Computed values

Calculations on a neutral Mn vacancy in YMn2Al2C (P4/mmm) (24-atom cell, from the pure elements) with HSE06 (remark: doubtful: it includes the strain energy of another functional's geometry) yield a formation enthalpy of -0.9 eV.